Relaxed structures from a DFT study of Se on Si's site at the Frank partial of interstitial type in Si (Fd-3m)

They can include metastable forms and reference structures, such as a clean host or a free molecule. Learned potentials proposed many of the starting structures, and made any amorphous part.

The defect in the dipole's cell (SeSi623, charge -2), relaxed in r2SCAN:
624
Lattice="20.0514 -20.3168 -0.0005 20.2121 20.3168 -0.0013 0 0 15.3992" pbc="T T T"
Si 25.348 -12.398 0.017
Si 18.63 -9.753 0.02
Si 14.095 -9.142 0.01
Si 20.881 -9.013 0.036
Si 14.127 -6.751 0.044
Si 25.567 6.76 0.033
Si 18.806 9.02 0.031
Si 25.598 9.153 0
Si 21.058 9.763 0.012
Si 14.322 10.061 0.049
Si 14.334 12.405 0.012
Si 25.362 -10.056 0.05
Si 27.648 -9.528 0.091
Si 27.642 -7.149 0.098
Si 20.907 -6.662 0.07
Si 29.908 -6.566 0.101
Si 23.185 -5.98 0.083
Si 16.359 -5.886 0.064
Si 29.924 -4.174 0.125
Si 23.231 -3.604 0.116
Si 16.379 -3.507 0.111
Si 25.511 -2.896 0.132
Si 11.804 -2.8 0.118
Si 18.654 -2.735 0.115
Si 21.037 2.742 0.111
Si 27.899 2.771 0.093
Si 23.314 3.513 0.098
Si 16.454 3.609 0.127
Si 23.334 5.893 0.055
Si 16.498 5.984 0.089
Si 9.774 6.562 0.124
Si 18.779 6.669 0.067
Si 12.039 7.145 0.108
Si 12.036 9.526 0.088
Si 25.483 -0.471 0.205
Si 18.707 -0.364 0.176
Si 20.979 0.371 0.166
Si 14.167 2.901 0.158
Si 9.755 4.166 0.172
Si 27.768 0.245 0.271
Si 14.178 0.483 0.272
Si 11.92 -0.289 0.421
Si 8.302 -1.343 1.476
Si 6.015 -1.142 1.604
Si 33.662 -1.107 1.659
Si 5.952 1.119 1.661
Si 33.837 1.156 1.727
Se 31.561 1.559 1.68
Si 3.842 1.95 1.747
Si 22.088 18.342 1.738
Si 19.746 -19.146 1.762
Si 6.405 -4.78 1.842
Si 8.519 -3.639 1.843
Si 35.797 -1.923 1.752
Si 37.813 1.99 1.752
Si 22.141 15.998 1.837
Si 19.94 19.157 1.759
Si 24.112 -16.066 1.874
Si 17.55 -15.984 1.854
Si 19.748 -15.199 1.866
Si 26.436 -13.255 1.941
Si 13.077 -13.132 1.891
Si 19.741 -12.866 1.905
Si 15.262 -12.189 1.904
Si 21.979 -12.143 1.921
Si 15.26 -9.837 1.934
Si 10.794 -9.559 1.899
Si 17.49 -9.001 1.949
Si 10.868 -7.189 1.891
Si 33.322 -4.73 1.894
Si 35.615 -4.233 1.868
Si 6.357 4.736 1.899
Si 33.36 4.873 1.874
Si 28.816 7.208 1.895
Si 22.209 9.021 1.939
Si 28.895 9.579 1.896
Si 24.441 9.868 1.921
Si 17.711 12.156 1.914
Si 24.453 12.229 1.886
Si 19.949 12.879 1.894
Si 26.637 13.208 1.868
Si 13.247 13.261 1.939
Si 19.943 15.212 1.853
Si 28.735 -10.443 2.019
Si 22.001 -9.806 1.957
Si 24.279 -9.18 1.976
Si 30.994 -7.494 2.015
Si 24.305 -6.815 2.004
Si 17.51 -6.641 1.985
Si 26.588 -6.191 2.022
Si 12.973 -6.008 1.973
Si 19.771 -5.878 1.999
Si 26.632 -3.778 2.049
Si 12.975 -3.578 2.033
Si 19.806 -3.516 2.035
Si 22.092 -2.794 2.045
Si 15.228 -2.722 2.043
Si 24.467 2.723 2.028
Si 19.887 3.527 2.033
Si 26.724 3.572 2.004
Si 31.216 3.884 1.951
Si 19.922 5.89 1.995
Si 26.721 6.007 1.958
Si 13.108 6.211 2.036
Si 22.186 6.657 1.976
Si 15.389 6.83 2.011
Si 8.689 7.495 2.034
Si 15.412 9.194 1.976
Si 17.69 9.82 1.953
Si 10.951 10.444 2.015
Si 28.916 -3.125 2.069
Si 22.123 -0.42 2.095
Si 24.385 0.33 2.127
Si 17.572 0.427 2.11
Si 17.599 2.802 2.054
Si 10.791 3.158 2.131
Si 13.07 3.805 2.074
Si 28.913 -0.664 2.204
Si 15.308 -0.33 2.169
Si 10.877 0.721 2.421
Si 8.828 -0.07 3.337
Si 30.855 0.114 3.443
Si 5.038 -1.938 3.551
Si 32.535 -1.553 3.63
Si 7.151 1.591 3.582
Si 20.757 -18.344 3.696
Si 2.882 -1.167 3.654
Si 36.834 -1.139 3.674
Si 2.843 1.149 3.672
Si 36.871 1.176 3.695
Si 34.742 1.985 3.663
Si 18.922 18.352 3.685
Si 20.824 -16 3.787
Si 23.042 -15.264 3.802
Si 16.475 -15.203 3.793
Si 16.42 -12.881 3.827
Si 23.07 -12.949 3.843
Si 18.636 -12.087 3.836
Si 11.942 -10.206 3.829
Si 9.716 -6.538 3.805
Si 5.199 -4.228 3.759
Si 9.745 -4.152 3.791
Si 32.238 -3.853 3.81
Si 7.441 3.878 3.82
Si 34.519 4.271 3.799
Si 29.966 6.589 3.822
Si 32.097 7.752 3.818
Si 25.599 9.153 3.848
Si 27.748 10.236 3.821
Si 21.065 12.105 3.823
Si 27.808 12.598 3.798
Si 23.283 12.906 3.807
Si 16.616 12.963 3.834
Si 23.24 15.23 3.767
Si 16.643 15.28 3.794
Si 18.865 16.008 3.775
Si 25.351 -12.393 3.866
Si 25.367 -10.049 3.899
Si 18.637 -9.746 3.871
Si 27.653 -9.517 3.938
Si 14.097 -9.137 3.862
Si 20.888 -9.006 3.886
Si 27.65 -7.133 3.945
Si 14.127 -6.747 3.896
Si 20.916 -6.655 3.919
Si 29.914 -6.548 3.949
Si 23.196 -5.971 3.933
Si 16.36 -5.883 3.914
Si 27.889 2.795 3.941
Si 23.316 3.514 3.946
Si 29.918 4.207 3.865
Si 23.334 5.893 3.904
Si 16.498 5.984 3.939
Si 18.779 6.669 3.917
Si 25.568 6.758 3.88
Si 18.806 9.02 3.88
Si 12.037 9.527 3.937
Si 21.059 9.763 3.861
Si 14.322 10.058 3.899
Si 14.336 12.402 3.862
Si 29.925 -4.146 3.975
Si 23.242 -3.597 3.965
Si 16.38 -3.505 3.961
Si 25.529 -2.891 3.983
Si 11.803 -2.8 3.968
Si 18.656 -2.733 3.965
Si 18.711 -0.363 4.027
Si 20.986 0.371 4.015
Si 21.039 2.742 3.96
Si 14.167 2.901 4.008
Si 16.454 3.609 3.977
Si 9.755 4.165 4.022
Si 9.774 6.561 3.974
Si 12.039 7.145 3.958
Si 25.537 -0.475 4.068
Si 27.826 0.266 4.13
Si 14.176 0.483 4.121
Si 11.918 -0.289 4.27
Si 8.302 -1.343 5.325
Si 31.442 1.411 5.374
Si 6.015 -1.143 5.454
Si 5.949 1.119 5.513
Si 33.716 1.164 5.522
Si 19.768 -19.149 5.63
Si 35.855 -1.942 5.609
Si 33.753 -1.098 5.551
Si 3.839 1.951 5.601
Si 37.844 1.99 5.634
Si 22.086 18.341 5.588
Si 19.937 19.154 5.61
Si 24.112 -16.065 5.725
Si 17.56 -15.983 5.712
Si 19.754 -15.197 5.72
Si 13.059 -13.175 5.738
Si 10.867 -7.185 5.742
Si 6.405 -4.78 5.693
Si 33.327 -4.719 5.738
Si 35.627 -4.243 5.72
Si 8.519 -3.639 5.694
Si 31.183 3.694 5.737
Si 6.357 4.737 5.748
Si 33.297 4.818 5.722
Si 24.453 12.228 5.735
Si 19.949 12.878 5.744
Si 26.638 13.208 5.72
Si 19.944 15.211 5.705
Si 22.142 15.997 5.687
Si 26.436 -13.253 5.79
Si 19.745 -12.865 5.758
Si 15.245 -12.208 5.753
Si 21.981 -12.142 5.772
Si 15.254 -9.85 5.783
Si 22.002 -9.807 5.808
Si 10.794 -9.554 5.753
Si 24.279 -9.183 5.827
Si 17.486 -9.006 5.799
Si 17.509 -6.645 5.834
Si 12.972 -6.006 5.824
Si 19.772 -5.879 5.848
Si 19.922 5.891 5.844
Si 26.721 6.016 5.81
Si 22.186 6.657 5.826
Si 28.815 7.221 5.756
Si 22.209 9.021 5.789
Si 15.413 9.193 5.826
Si 28.893 9.589 5.75
Si 17.69 9.82 5.802
Si 24.442 9.867 5.77
Si 17.711 12.157 5.762
Si 13.25 13.268 5.783
Si 28.736 -10.438 5.866
Si 30.997 -7.486 5.863
Si 24.302 -6.819 5.855
Si 26.584 -6.202 5.875
Si 26.622 -3.795 5.901
Si 12.973 -3.578 5.883
Si 19.809 -3.515 5.884
Si 28.903 -3.151 5.942
Si 22.097 -2.792 5.893
Si 15.226 -2.721 5.893
Si 22.135 -0.417 5.941
Si 24.469 2.729 5.877
Si 17.598 2.802 5.903
Si 19.886 3.527 5.881
Si 26.724 3.583 5.862
Si 13.07 3.804 5.923
Si 13.108 6.21 5.885
Si 15.389 6.83 5.86
Si 8.69 7.498 5.882
Si 10.952 10.449 5.863
Si 15.306 -0.329 6.018
Si 24.407 0.336 5.976
Si 17.569 0.427 5.957
Si 10.79 3.157 5.981
Si 28.843 -0.712 6.181
Si 10.876 0.72 6.271
Si 8.827 -0.071 7.187
Si 30.86 0.09 7.186
Si 5.039 -1.938 7.401
Si 7.151 1.591 7.432
Si 32.53 -1.575 7.453
Si 2.884 -1.168 7.504
Si 36.845 -1.139 7.538
Si 2.848 1.147 7.532
Si 36.814 1.175 7.535
Si 34.666 1.956 7.472
Si 18.93 18.353 7.545
Si 20.764 -18.346 7.563
Si 20.826 -16.001 7.64
Si 16.454 -15.214 7.638
Si 5.2 -4.229 7.61
Si 9.744 -4.152 7.642
Si 34.496 4.248 7.636
Si 23.241 15.229 7.618
Si 16.646 15.274 7.648
Si 18.865 16.009 7.627
Si 23.043 -15.265 7.654
Si 23.07 -12.951 7.694
Si 16.41 -12.891 7.674
Si 25.351 -12.395 7.717
Si 18.627 -12.093 7.685
Si 11.941 -10.216 7.677
Si 25.366 -10.052 7.749
Si 18.633 -9.751 7.721
Si 14.093 -9.143 7.71
Si 20.884 -9.01 7.735
Si 14.125 -6.752 7.744
Si 9.716 -6.537 7.657
Si 32.245 -3.867 7.662
Si 7.441 3.878 7.669
Si 29.939 4.176 7.674
Si 29.971 6.56 7.667
Si 25.567 6.76 7.734
Si 32.091 7.739 7.664
Si 18.807 9.021 7.73
Si 25.597 9.154 7.7
Si 21.059 9.763 7.711
Si 14.322 10.061 7.747
Si 27.747 10.237 7.677
Si 21.065 12.105 7.673
Si 14.336 12.406 7.71
Si 27.807 12.599 7.652
Si 23.283 12.905 7.657
Si 16.618 12.959 7.686
Si 27.651 -9.522 7.788
Si 27.649 -7.141 7.797
Si 20.912 -6.659 7.769
Si 29.914 -6.559 7.804
Si 23.192 -5.976 7.783
Si 16.358 -5.886 7.763
Si 29.931 -4.163 7.837
Si 23.236 -3.601 7.816
Si 16.378 -3.508 7.809
Si 25.523 -2.896 7.836
Si 11.803 -2.8 7.818
Si 18.653 -2.735 7.812
Si 21.037 2.743 7.809
Si 27.889 2.805 7.8
Si 23.315 3.515 7.797
Si 16.453 3.609 7.826
Si 23.334 5.895 7.755
Si 16.499 5.983 7.788
Si 9.774 6.561 7.822
Si 18.779 6.669 7.766
Si 12.039 7.144 7.805
Si 12.037 9.525 7.784
Si 25.522 -0.477 7.935
Si 18.708 -0.364 7.87
Si 20.981 0.372 7.856
Si 14.167 2.901 7.857
Si 9.755 4.165 7.871
Si 27.79 0.287 8.048
Si 14.175 0.483 7.97
Si 11.918 -0.289 8.119
Si 8.301 -1.343 9.176
Si 31.369 1.35 9.198
Si 6.013 -1.143 9.305
Si 33.717 -1.111 9.393
Si 5.955 1.119 9.366
Si 33.655 1.151 9.353
Si 22.091 18.342 9.44
Si 19.733 -19.149 9.479
Si 6.405 -4.78 9.545
Si 8.519 -3.639 9.545
Si 35.829 -1.942 9.456
Si 3.846 1.949 9.455
Si 37.795 1.982 9.479
Si 22.142 15.998 9.537
Si 19.945 19.156 9.465
Si 24.113 -16.067 9.575
Si 17.546 -15.99 9.557
Si 19.743 -15.203 9.567
Si 26.436 -13.257 9.64
Si 13.05 -13.194 9.585
Si 19.737 -12.871 9.606
Si 15.235 -12.219 9.6
Si 21.974 -12.148 9.621
Si 15.248 -9.859 9.632
Si 10.793 -9.562 9.601
Si 17.479 -9.013 9.648
Si 10.867 -7.191 9.592
Si 33.324 -4.726 9.594
Si 35.622 -4.245 9.57
Si 31.17 3.646 9.569
Si 6.358 4.735 9.598
Si 33.28 4.795 9.563
Si 28.823 7.198 9.605
Si 22.208 9.021 9.64
Si 28.896 9.572 9.601
Si 24.441 9.868 9.622
Si 17.712 12.155 9.614
Si 24.452 12.229 9.587
Si 19.95 12.878 9.595
Si 26.637 13.208 9.573
Si 13.248 13.262 9.635
Si 19.945 15.211 9.555
Si 28.735 -10.445 9.716
Si 21.996 -9.813 9.657
Si 24.273 -9.19 9.676
Si 30.997 -7.504 9.712
Si 24.295 -6.827 9.704
Si 17.503 -6.65 9.683
Si 26.577 -6.212 9.725
Si 12.972 -6.01 9.673
Si 19.765 -5.884 9.696
Si 12.973 -3.58 9.733
Si 19.8 -3.521 9.732
Si 22.085 -2.798 9.742
Si 15.226 -2.723 9.742
Si 24.461 2.725 9.73
Si 19.886 3.528 9.731
Si 26.718 3.581 9.718
Si 19.921 5.892 9.694
Si 26.719 6.013 9.663
Si 13.108 6.211 9.735
Si 22.186 6.658 9.676
Si 15.389 6.83 9.709
Si 8.689 7.494 9.732
Si 15.413 9.193 9.673
Si 17.69 9.819 9.652
Si 10.952 10.438 9.711
Si 26.612 -3.807 9.752
Si 28.892 -3.165 9.792
Si 22.106 -0.422 9.787
Si 24.367 0.331 9.826
Si 17.567 0.427 9.803
Si 17.598 2.802 9.753
Si 10.791 3.158 9.831
Si 13.07 3.805 9.773
Si 15.305 -0.33 9.865
Si 28.816 -0.725 10.056
Si 10.879 0.721 10.12
Si 8.831 -0.072 11.037
Si 30.827 0.089 11.07
Si 5.038 -1.937 11.253
Si 32.504 -1.577 11.308
Si 7.158 1.591 11.282
Si 34.588 1.935 11.326
Si 20.751 -18.348 11.404
Si 2.882 -1.167 11.358
Si 36.835 -1.141 11.378
Si 2.838 1.148 11.378
Si 36.758 1.174 11.385
Si 18.922 18.355 11.39
Si 20.82 -16.004 11.487
Si 23.039 -15.269 11.502
Si 16.441 -15.225 11.485
Si 23.065 -12.955 11.543
Si 16.401 -12.9 11.521
Si 18.619 -12.1 11.533
Si 11.94 -10.223 11.526
Si 9.716 -6.54 11.507
Si 5.197 -4.227 11.46
Si 9.745 -4.154 11.492
Si 32.232 -3.87 11.515
Si 7.443 3.878 11.52
Si 29.949 4.14 11.525
Si 34.482 4.233 11.479
Si 29.978 6.532 11.518
Si 32.089 7.731 11.511
Si 27.752 10.227 11.527
Si 21.064 12.106 11.524
Si 27.81 12.592 11.502
Si 23.282 12.906 11.508
Si 16.618 12.96 11.536
Si 23.239 15.23 11.468
Si 16.646 15.275 11.496
Si 18.863 16.01 11.475
Si 25.347 -12.401 11.566
Si 25.36 -10.059 11.599
Si 18.626 -9.758 11.569
Si 27.646 -9.532 11.637
Si 14.092 -9.146 11.559
Si 20.877 -9.018 11.585
Si 27.64 -7.155 11.647
Si 14.125 -6.755 11.594
Si 20.902 -6.667 11.617
Si 29.909 -6.581 11.646
Si 23.18 -5.987 11.632
Si 16.357 -5.888 11.613
Si 23.313 3.516 11.65
Si 23.333 5.895 11.605
Si 16.498 5.985 11.638
Si 18.779 6.669 11.617
Si 25.568 6.76 11.586
Si 18.806 9.021 11.581
Si 25.598 9.153 11.551
Si 12.037 9.524 11.636
Si 21.058 9.763 11.562
Si 14.323 10.057 11.596
Si 14.337 12.4 11.559
Si 29.919 -4.196 11.676
Si 23.221 -3.612 11.663
Si 16.378 -3.509 11.659
Si 25.504 -2.917 11.686
Si 11.804 -2.8 11.668
Si 18.652 -2.736 11.663
Si 18.699 -0.365 11.719
Si 20.967 0.372 11.706
Si 21.035 2.743 11.659
Si 27.882 2.786 11.651
Si 14.167 2.901 11.707
Si 16.453 3.609 11.676
Si 9.756 4.165 11.721
Si 9.774 6.561 11.673
Si 12.039 7.144 11.657
Si 25.468 -0.496 11.773
Si 14.178 0.483 11.821
Si 27.71 0.259 11.872
Si 11.92 -0.289 11.97
Si 8.305 -1.344 13.026
Si 6.018 -1.142 13.154
Si 33.713 -1.121 13.24
Si 5.956 1.119 13.211
Si 33.568 1.137 13.222
Si 31.26 1.268 13.151
Si 19.725 -19.149 13.321
Si 35.829 -1.939 13.3
Si 3.846 1.95 13.298
Si 37.786 1.981 13.31
Si 22.081 18.343 13.291
Si 19.932 19.155 13.314
Si 24.112 -16.066 13.424
Si 17.542 -15.992 13.402
Si 19.74 -15.207 13.415
Si 13.046 -13.2 13.433
Si 15.232 -12.221 13.449
Si 10.794 -9.563 13.449
Si 10.868 -7.191 13.441
Si 6.405 -4.78 13.393
Si 33.327 -4.734 13.435
Si 35.621 -4.242 13.415
Si 8.52 -3.639 13.394
Si 31.172 3.598 13.431
Si 6.357 4.736 13.448
Si 33.268 4.786 13.404
Si 24.452 12.229 13.436
Si 19.948 12.88 13.445
Si 26.637 13.208 13.419
Si 19.941 15.213 13.405
Si 22.139 15.999 13.387
Si 26.435 -13.256 13.49
Si 19.732 -12.876 13.453
Si 21.968 -12.156 13.47
Si 15.247 -9.861 13.481
Si 21.986 -9.824 13.507
Si 24.26 -9.208 13.526
Si 17.479 -9.014 13.498
Si 17.504 -6.651 13.534
Si 12.972 -6.009 13.522
Si 19.766 -5.884 13.547
Si 19.921 5.89 13.544
Si 26.722 6.01 13.513
Si 22.185 6.657 13.527
Si 28.832 7.186 13.454
Si 22.208 9.021 13.49
Si 15.412 9.194 13.526
Si 28.901 9.563 13.452
Si 17.689 9.821 13.503
Si 24.441 9.869 13.471
Si 17.71 12.157 13.465
Si 13.249 13.257 13.481
Si 28.734 -10.443 13.568
Si 30.996 -7.499 13.565
Si 24.272 -6.853 13.554
Si 26.546 -6.25 13.574
Si 26.564 -3.864 13.603
Si 12.974 -3.58 13.583
Si 19.801 -3.521 13.583
Si 28.827 -3.255 13.614
Si 22.086 -2.796 13.593
Si 15.227 -2.722 13.592
Si 22.095 -0.42 13.633
Si 24.464 2.724 13.578
Si 17.598 2.802 13.603
Si 19.885 3.527 13.582
Si 26.726 3.579 13.569
Si 13.07 3.804 13.623
Si 13.108 6.211 13.586
Si 15.389 6.831 13.561
Si 8.689 7.495 13.583
Si 10.951 10.441 13.564
Si 15.307 -0.33 13.718
Si 24.349 0.331 13.672
Si 17.57 0.427 13.658
Si 10.791 3.158 13.681
Si 28.711 -0.859 13.776
Si 10.879 0.721 13.971
Si 30.618 -0.165 14.887
Si 8.83 -0.071 14.887
Si 5.039 -1.937 15.1
Si 32.473 -1.604 15.119
Si 7.155 1.592 15.131
Si 34.61 1.961 15.132
Si 20.758 -18.346 15.241
Si 2.884 -1.167 15.203
Si 36.821 -1.138 15.23
Si 2.843 1.148 15.22
Si 36.774 1.178 15.229
Si 18.912 18.357 15.245
Si 20.822 -16.002 15.334
Si 16.453 -15.215 15.334
Si 5.198 -4.228 15.308
Si 9.746 -4.153 15.341
Si 34.49 4.255 15.316
Si 27.809 12.596 15.347
Si 23.24 15.231 15.317
Si 16.64 15.28 15.346
Si 18.859 16.012 15.326
Si 23.04 -15.267 15.352
Si 23.067 -12.953 15.392
Si 16.407 -12.891 15.369
Si 18.625 -12.095 15.383
Si 11.942 -10.217 15.376
Si 9.717 -6.539 15.355
Si 32.246 -3.893 15.356
Si 7.442 3.878 15.369
Si 29.966 4.136 15.382
Si 29.985 6.538 15.38
Si 32.096 7.737 15.362
Si 27.749 10.233 15.37
Si 21.064 12.105 15.372
Si 23.282 12.906 15.357
Si 16.615 12.964 15.388
